Relaxed structures from a DFT study of O on As's site at the B core of the 30° Shockley partial in BAs (F-43m)

They can include metastable forms and reference structures, such as a clean host or a free molecule. Learned potentials proposed many of the starting structures, and made any amorphous part.

The defect in the dipole's cell (As287B288O, charge -1, net moment 2 μB), relaxed in r2SCAN:
576
Lattice="18.0959 -16.6167 0.8433 17.1672 16.6167 -0.6945 0 0 13.5337" pbc="T T T"
As 10.555 7.939 -0.261
B 12.529 8.629 -0.165
B 24.258 8.654 -0.212
B 14.582 3.102 -0.057
As 14.529 5.174 -0.113
As 20.399 5.188 -0.096
B 16.485 5.866 -0.092
B 22.333 5.897 -0.142
As 16.465 7.938 -0.104
As 22.317 7.955 -0.149
B 18.42 8.629 -0.1
As 12.544 10.712 -0.144
As 18.425 10.7 -0.076
B 14.52 11.395 -0.083
B 20.377 11.39 -0.096
As 18.514 2.416 -0.022
B 20.445 3.119 -0.049
As 14.563 13.47 -0.016
As 20.403 13.461 -0.04
B 16.536 14.165 0.008
As 10.892 -0.382 0.144
As 16.678 -0.352 0.087
B 12.798 0.328 0.08
B 18.608 0.344 0.067
B 22.702 -2.412 0.246
B 10.939 -2.464 0.252
As 24.718 -5.862 0.389
B 9.054 -5.285 0.402
As 9.046 -3.259 0.395
As 7.092 -5.921 0.499
B 26.69 -5.145 0.479
As 26.702 -3.024 0.471
B 5.18 -2.466 0.61
As 5.238 -0.368 0.749
B 28.717 -2.393 0.768
B 3.342 0.347 0.825
As 34.747 -0.357 0.973
B 32.827 0.346 1.017
As 3.542 2.429 1.007
As 28.716 -0.317 1.113
B 5.551 3.103 1.085
As 5.593 5.182 1.16
B 29.076 3.164 1.296
As 29.123 5.223 1.322
B 7.581 5.847 1.323
B 25.251 5.93 1.443
As 25.24 7.976 1.449
B 9.569 8.649 1.398
As 9.646 2.357 1.498
As 27.128 2.508 1.494
As 11.566 5.161 1.498
As 23.319 5.217 1.536
As 13.517 7.939 1.543
As 21.437 2.432 1.642
B 11.609 3.084 1.565
B 23.35 3.154 1.586
As 17.473 5.176 1.609
B 13.531 5.861 1.56
B 19.418 5.871 1.598
As 19.397 7.939 1.587
B 15.482 8.628 1.584
B 21.342 8.632 1.557
As 15.492 10.704 1.609
As 21.342 10.693 1.577
B 17.455 11.394 1.626
B 21.553 0.361 1.728
As 15.582 2.41 1.66
B 17.525 3.106 1.658
As 17.492 13.468 1.687
B 19.45 14.164 1.678
B 17.736 -13.478 1.845
As 8.076 -0.558 1.847
As 13.763 -0.36 1.799
As 19.621 -0.347 1.758
B 9.891 0.309 1.813
B 15.693 0.34 1.767
As 15.775 -14.179 1.853
As 17.79 -11.406 1.907
B 19.754 -10.717 1.926
B 15.865 -7.946 1.946
As 15.856 -5.877 1.934
B 17.804 -5.184 1.924
As 11.917 -3.138 1.946
As 17.766 -3.113 1.874
B 13.846 -2.432 1.884
B 19.714 -2.419 1.875
B 13.902 -10.704 1.956
As 13.917 -8.638 1.976
As 19.778 -8.643 1.952
B 21.743 -7.959 1.996
As 21.744 -5.881 1.98
B 11.951 -5.205 1.988
B 23.706 -5.186 2.046
As 23.718 -3.099 1.996
As 25.696 -8.671 2.145
B 10.028 -7.973 2.075
As 10.02 -5.926 2.081
B 8.068 -2.561 2.094
O 25.398 0.166 2.086
As 27.68 -5.87 2.225
B 6.118 -5.242 2.217
B 25.701 -2.654 2.15
As 6.128 -3.191 2.257
B 26.754 0.568 2.326
B 29.663 -5.202 2.383
As 29.699 -3.121 2.449
B 6.331 0.315 2.444
B 31.693 -2.444 2.524
As 2.37 -0.359 2.499
B 0.448 0.346 2.545
As 31.835 -0.354 2.677
B 29.931 0.343 2.732
As 6.551 2.381 2.775
As 30.049 2.442 2.922
B 28.167 5.934 3.035
B 8.577 3.024 3.093
B 26.196 3.325 3.145
As 8.578 5.13 3.06
As 26.207 5.317 3.136
As 10.556 7.939 3.126
B 24.537 0.395 3.239
B 10.556 5.844 3.155
B 22.342 5.887 3.244
As 22.322 7.949 3.235
B 12.529 8.63 3.221
B 24.267 8.639 3.172
As 12.543 10.716 3.244
As 12.626 2.395 3.305
As 24.323 2.501 3.285
B 14.579 3.1 3.328
B 20.455 3.114 3.334
As 14.528 5.172 3.271
As 20.405 5.184 3.288
B 16.483 5.865 3.292
As 16.465 7.937 3.279
B 18.42 8.629 3.283
As 18.427 10.701 3.306
B 14.517 11.398 3.304
B 20.38 11.393 3.287
As 20.411 13.465 3.34
As 22.588 -0.335 3.395
B 18.633 0.344 3.441
As 18.523 2.415 3.36
As 14.556 13.475 3.371
B 16.529 14.167 3.395
As 18.691 -14.18 3.523
B 20.67 -13.482 3.549
As 10.832 -0.385 3.542
As 16.697 -0.351 3.465
B 12.762 0.326 3.476
B 14.824 -13.472 3.57
As 14.869 -11.401 3.626
As 20.728 -11.41 3.617
B 16.822 -10.71 3.608
As 16.841 -8.638 3.633
B 18.797 -7.948 3.638
As 18.791 -5.875 3.626
B 14.875 -5.187 3.625
B 20.749 -5.186 3.648
As 14.836 -3.119 3.578
As 20.718 -3.11 3.59
B 10.929 -2.456 3.639
B 16.774 -2.422 3.552
B 22.67 -2.407 3.612
B 22.707 -10.732 3.682
As 22.732 -8.65 3.705
As 11.007 -8.641 3.744
B 12.947 -7.944 3.679
As 12.935 -5.883 3.669
B 24.707 -7.966 3.805
As 24.72 -5.874 3.776
B 9.04 -5.243 3.79
As 9.02 -3.187 3.786
As 7.093 -5.923 3.883
B 26.708 -5.196 3.902
As 26.724 -3.111 3.864
B 5.197 -2.467 3.992
B 28.729 -2.409 4.141
As 5.307 -0.379 4.114
B 27.16 0.556 4.069
B 3.384 0.341 4.188
As 34.721 -0.355 4.371
As 28.936 -0.322 4.398
B 32.789 0.348 4.414
As 3.55 2.425 4.384
B 5.554 3.1 4.46
As 5.595 5.179 4.539
B 29.116 3.19 4.644
As 27.19 2.525 4.726
As 29.137 5.238 4.694
B 7.582 5.843 4.706
B 9.573 8.635 4.795
As 9.627 2.35 4.883
B 11.599 3.076 4.95
As 11.562 5.156 4.884
As 23.319 5.215 4.935
B 13.529 5.857 4.943
B 25.248 5.936 4.858
As 13.518 7.936 4.926
As 25.239 7.979 4.856
B 21.341 8.63 4.939
As 25.514 -0.309 5.033
As 15.585 2.41 5.041
As 21.443 2.426 5.03
B 17.527 3.105 5.038
B 23.351 3.152 4.976
As 17.474 5.175 4.991
B 19.419 5.869 4.979
As 19.397 7.937 4.969
B 15.483 8.626 4.967
As 15.495 10.702 4.991
As 21.34 10.691 4.96
B 17.457 11.394 5.007
As 19.637 -0.347 5.142
B 15.701 0.339 5.139
B 21.584 0.353 5.095
As 17.496 13.468 5.066
B 19.455 14.165 5.056
As 15.766 -14.178 5.24
B 17.731 -13.478 5.232
As 13.775 -0.361 5.169
B 9.809 0.3 5.215
As 17.788 -11.405 5.291
B 13.912 -10.696 5.336
B 19.754 -10.715 5.31
As 19.778 -8.64 5.335
B 15.868 -7.943 5.329
As 15.856 -5.875 5.318
B 17.804 -5.184 5.307
As 11.92 -3.138 5.323
As 17.765 -3.112 5.257
B 13.849 -2.432 5.263
B 19.713 -2.42 5.254
As 13.921 -8.633 5.358
B 21.745 -7.953 5.38
As 21.745 -5.873 5.361
B 11.953 -5.206 5.368
B 23.711 -5.177 5.426
As 23.693 -3.091 5.355
B 25.659 -2.367 5.419
As 25.697 -8.676 5.532
B 10.028 -7.974 5.453
As 10.022 -5.928 5.453
B 8.05 -2.557 5.526
As 27.686 -5.892 5.625
B 6.115 -5.247 5.601
As 6.119 -3.197 5.648
B 29.66 -5.199 5.774
As 29.692 -3.11 5.849
As 8.05 -0.554 5.807
B 6.243 0.329 5.847
B 31.684 -2.438 5.918
As 2.391 -0.358 5.864
B 0.471 0.348 5.912
As 31.783 -0.344 6.101
B 29.832 0.38 6.18
As 6.531 2.388 6.163
As 30.019 2.463 6.313
As 8.575 5.128 6.447
B 28.173 5.914 6.417
B 8.57 3.023 6.48
B 26.26 3.132 6.513
As 26.237 5.214 6.51
B 10.556 5.838 6.543
As 10.558 7.931 6.514
As 24.346 2.445 6.649
B 22.335 5.892 6.627
As 22.318 7.952 6.62
B 12.531 8.627 6.603
B 24.258 8.654 6.557
As 12.548 10.712 6.625
B 24.506 0.378 6.738
As 12.633 2.396 6.685
As 18.518 2.413 6.743
B 14.583 3.101 6.709
B 20.45 3.111 6.713
As 14.53 5.172 6.654
As 20.402 5.182 6.67
B 16.485 5.865 6.674
As 16.466 7.937 6.662
B 18.42 8.629 6.666
As 18.425 10.701 6.689
B 14.522 11.395 6.684
B 20.376 11.392 6.67
As 14.566 13.471 6.75
As 20.402 13.463 6.725
As 16.689 -0.353 6.846
As 22.569 -0.339 6.814
B 12.8 0.327 6.846
B 18.625 0.342 6.819
B 16.539 14.167 6.774
As 18.699 -14.179 6.902
B 20.677 -13.483 6.928
B 16.771 -2.424 6.935
As 10.893 -0.382 6.911
B 14.814 -13.473 6.959
As 14.866 -11.4 7.012
As 20.731 -11.41 6.999
B 16.821 -10.71 6.993
As 16.841 -8.638 7.016
B 18.797 -7.948 7.022
As 18.791 -5.875 7.009
B 14.872 -5.188 7.009
B 20.748 -5.185 7.032
As 14.832 -3.119 6.962
As 20.712 -3.11 6.972
B 10.939 -2.464 7.019
B 22.665 -2.41 6.995
B 22.71 -10.732 7.064
As 11.001 -8.649 7.128
As 22.733 -8.648 7.087
B 12.944 -7.95 7.063
As 12.931 -5.886 7.053
B 24.708 -7.961 7.187
As 24.714 -5.863 7.156
B 9.054 -5.285 7.17
As 9.046 -3.26 7.162
As 26.693 -3.033 7.214
As 7.092 -5.92 7.267
B 26.688 -5.147 7.258
B 5.179 -2.466 7.376
B 28.707 -2.381 7.546
As 5.237 -0.367 7.514
B 3.34 0.348 7.589
As 34.754 -0.356 7.735
B 32.839 0.351 7.778
As 3.541 2.43 7.773
As 28.846 -0.297 7.915
B 5.55 3.104 7.852
As 5.593 5.182 7.926
B 29.11 3.187 8.061
As 29.137 5.236 8.088
B 7.581 5.847 8.09
B 25.25 5.927 8.209
As 25.24 7.974 8.217
B 9.569 8.65 8.167
As 9.646 2.356 8.265
As 27.176 2.532 8.251
B 11.61 3.081 8.333
B 23.358 3.138 8.34
As 11.568 5.157 8.267
As 23.32 5.208 8.303
B 13.532 5.859 8.326
As 13.52 7.937 8.31
B 21.34 8.636 8.321
As 21.341 10.696 8.342
As 15.583 2.409 8.426
As 21.438 2.425 8.408
B 17.525 3.104 8.422
As 17.473 5.175 8.374
B 19.417 5.87 8.361
As 19.396 7.938 8.352
B 15.483 8.628 8.35
As 15.495 10.703 8.376
B 17.456 11.395 8.392
B 19.451 14.165 8.444
As 19.612 -0.349 8.525
As 25.403 -0.294 8.525
B 15.699 0.339 8.53
B 21.54 0.352 8.487
As 17.494 13.469 8.453
As 15.781 -14.175 8.618
B 17.74 -13.476 8.611
As 17.762 -3.114 8.641
B 19.708 -2.421 8.639
As 8.075 -0.558 8.614
As 13.767 -0.361 8.564
B 9.891 0.308 8.579
As 17.792 -11.404 8.673
B 13.912 -10.696 8.724
B 19.757 -10.715 8.692
As 13.921 -8.634 8.742
As 19.779 -8.64 8.718
B 15.868 -7.944 8.713
As 15.856 -5.876 8.701
As 21.742 -5.874 8.746
B 17.803 -5.185 8.691
As 11.918 -3.138 8.712
As 23.675 -3.096 8.742
B 13.848 -2.432 8.65
B 10.027 -7.975 8.842
B 21.745 -7.954 8.763
As 10.02 -5.927 8.848
B 11.951 -5.206 8.755
B 23.705 -5.178 8.812
B 25.626 -2.361 8.813
As 25.696 -8.67 8.913
B 8.067 -2.56 8.86
B 27.167 0.578 8.935
As 27.68 -5.865 8.99
B 6.117 -5.241 8.984
As 6.128 -3.19 9.024
B 29.665 -5.2 9.148
As 29.704 -3.119 9.22
B 6.33 0.315 9.21
B 31.705 -2.444 9.294
As 2.372 -0.358 9.265
B 0.452 0.348 9.312
As 31.894 -0.357 9.459
B 30.019 0.347 9.534
As 6.551 2.381 9.542
As 30.074 2.452 9.692
As 8.578 5.13 9.827
B 28.169 5.928 9.802
B 8.577 3.024 9.86
B 26.208 3.301 9.903
As 26.206 5.305 9.897
B 10.557 5.843 9.921
As 10.557 7.939 9.891
B 24.266 8.641 9.937
As 24.324 2.481 10.039
As 14.528 5.171 10.038
B 22.336 5.897 9.999
As 16.466 7.937 10.046
As 22.319 7.955 9.997
B 12.53 8.629 9.985
B 18.42 8.629 10.049
As 12.545 10.713 10.008
As 12.627 2.394 10.072
As 18.518 2.416 10.126
B 14.579 3.099 10.094
B 20.45 3.115 10.094
As 20.402 5.186 10.052
B 16.484 5.864 10.058
As 18.427 10.701 10.073
B 14.519 11.396 10.07
B 20.38 11.394 10.053
As 14.561 13.472 10.141
As 20.411 13.466 10.108
As 16.693 -0.352 10.234
As 22.486 -0.337 10.224
B 12.764 0.325 10.242
B 18.627 0.345 10.21
B 24.358 0.393 10.153
B 16.534 14.166 10.164
As 18.692 -14.179 10.291
B 14.841 -13.465 10.34
B 20.672 -13.481 10.317
As 14.836 -3.119 10.346
B 16.775 -2.423 10.321
As 10.833 -0.385 10.308
As 14.877 -11.396 10.395
As 20.729 -11.408 10.385
B 16.827 -10.707 10.376
B 22.708 -10.729 10.449
As 16.843 -8.636 10.4
B 12.947 -7.946 10.446
B 18.798 -7.947 10.406
As 12.935 -5.884 10.437
As 18.789 -5.875 10.393
B 14.875 -5.188 10.393
B 20.745 -5.187 10.417
As 20.705 -3.114 10.36
B 10.93 -2.456 10.405
B 22.653 -2.409 10.388
As 11.006 -8.644 10.511
As 22.733 -8.645 10.471
As 24.716 -5.862 10.538
B 24.709 -7.96 10.57
As 7.093 -5.921 10.649
B 9.04 -5.243 10.557
B 26.691 -5.146 10.636
As 9.02 -3.187 10.553
As 26.707 -3.036 10.596
B 5.197 -2.466 10.759
B 27.239 0.582 10.752
B 28.736 -2.399 10.907
As 5.307 -0.378 10.882
B 3.384 0.341 10.956
As 34.737 -0.356 11.146
As 28.985 -0.324 11.176
B 32.814 0.347 11.197
As 3.55 2.426 11.152
B 5.554 3.101 11.227
As 5.596 5.181 11.306
B 29.131 3.193 11.414
As 27.208 2.527 11.483
As 29.143 5.239 11.463
B 7.582 5.846 11.471
B 9.569 8.648 11.547
As 9.627 2.351 11.649
As 11.562 5.157 11.649
B 25.248 5.936 11.618
As 25.24 7.98 11.619
B 11.599 3.076 11.716
B 23.333 3.186 11.705
As 23.31 5.238 11.685
B 13.529 5.857 11.71
B 19.417 5.871 11.745
As 13.518 7.936 11.692
As 19.396 7.938 11.735
B 15.483 8.626 11.734
B 21.34 8.632 11.704
As 21.339 10.692 11.727
As 25.566 -0.286 11.802
As 15.583 2.411 11.808
As 21.43 2.437 11.799
B 17.525 3.106 11.806
As 17.473 5.176 11.758
As 15.495 10.701 11.759
B 17.457 11.393 11.775
As 17.497 13.466 11.835
B 19.456 14.165 11.825
As 13.773 -0.361 11.936
As 19.604 -0.347 11.934
B 15.698 0.34 11.908
B 21.529 0.363 11.893
As 15.773 -14.177 12.013
B 17.735 -13.476 12.002
As 17.765 -3.113 12.03
B 13.849 -2.432 12.03
B 19.713 -2.42 12.032
B 9.809 0.3 11.982
As 17.79 -11.404 12.06
B 13.916 -10.693 12.104
B 19.756 -10.713 12.078
As 13.922 -8.632 12.126
As 19.78 -8.638 12.103
B 21.747 -7.951 12.147
B 15.869 -7.942 12.097
As 15.856 -5.875 12.086
As 21.748 -5.87 12.129
B 11.953 -5.206 12.135
B 17.804 -5.184 12.076
As 11.92 -3.138 12.09
As 23.696 -3.086 12.122
B 10.028 -7.974 12.22
As 10.022 -5.928 12.219
B 23.715 -5.173 12.194
B 25.655 -2.353 12.201
As 25.697 -8.671 12.295
B 8.05 -2.556 12.293
As 27.679 -5.87 12.371
B 6.115 -5.246 12.368
As 6.119 -3.197 12.415
B 29.66 -5.2 12.531
As 29.693 -3.118 12.614
As 8.05 -0.553 12.573
As 2.394 -0.359 12.636
B 6.243 0.329 12.614
B 31.685 -2.441 12.683
B 0.475 0.347 12.687
As 31.785 -0.349 12.873
As 6.531 2.388 12.93
B 29.825 0.359 12.968
As 30.011 2.447 13.089
B 24.374 0.543 13.218
B 8.571 3.024 13.246
As 8.575 5.13 13.212
B 28.174 5.916 13.182
B 26.266 3.143 13.275
As 26.239 5.222 13.272
B 10.554 5.843 13.305
As 24.328 2.53 13.39
As 12.632 2.397 13.452
As 22.585 -0.341 13.606
As 18.701 -14.18 13.672
B 14.807 -13.477 13.729
B 20.678 -13.482 13.697
As 14.831 -3.12 13.73
As 20.729 -3.105 13.749
B 16.769 -2.423 13.705
As 14.863 -11.403 13.78
As 20.732 -11.41 13.766
B 16.82 -10.711 13.761
B 22.71 -10.732 13.831
As 16.841 -8.638 13.784
B 12.944 -7.949 13.83
B 18.799 -7.947 13.79
As 12.93 -5.886 13.821
As 18.794 -5.872 13.777
B 14.872 -5.188 13.777
B 20.755 -5.183 13.802
As 11.001 -8.647 13.894
As 22.734 -8.648 13.854
B 24.709 -7.96 13.952
